Simulation summary

r²SCAN+rVV10 gives initially bare monoclinic HfO2(-111), after adsorbing 0.8 HF per nm² (1.31 nm² cell) (remark: a rebuilt layer, which a real surface needn't reach) a shift of the vacuum level from the unmodified surface, relative to the potential deep in the slab of -0.15 eV.

rev-vdW-DF2//r²SCAN+rVV10 gives a rearranged model of OH-containing a-Al2O3 with HCl adsorbed at an areal density of 0.9 nm⁻² (1.11 nm² cell) (remark: a rebuilt layer, which a real surface needn't reach; one patch of a glass that a learned potential made) a shift of the vacuum level from the unmodified surface, relative to the potential deep in the slab of 0.90 eV.